Calculated properties

crystal & space group & system & method & remark & result \\
\hline
YAgPd6O8 & Pm-3 & - & MS-B86bl & - & calculated gap between the highest occupied and lowest unoccupied levels 0.000 eV \\
Zr$_3$S$_2$Se$_4$ & - & nanosheet & PBEsol & - & IP 5.68 eV \\
ordered InP$_{0.5}$As$_{0.25}$Sb$_{0.25}$ & Pm & neutral phosphorus vacancy defect (site 4 of 4), 32-atom supercell & PBEsol & doubtful & total spin moment per cell 0.332 μ_B; largest atomic spin magnetic moment 0.026 μ_B \\
SrMgPd$_5$P$_2$ & P4/mmm & - & PBEsol & - & electronic density of states near the Fermi level (within about 0.4 eV) 0.341 states/eV per atom \\